{"compound": "Co2LaSiN", "space_group": "Cmcm", "method": "MACE-MPA-0 (machine-learned potential)", "ΔEf [eV per atom]": -0.8}
{"compound": "SbGaSeTe2", "space_group": "R3m", "method": "r²SCAN+D3(BJ)", "ΔEf [eV per atom]": -0.2}
{"compound": "SrBaSi4", "space_group": "P6/mmm", "method": "OFR2", "computed energy gap [eV]": 0.0}
{"compound": "MnUSr2O6", "space_group": "Fm-3m", "method": "DFT-r2SCAN", "remark": "doubtful", "lowest zone-center optical phonon frequency (negative if imaginary) [cm^-1]": -1716}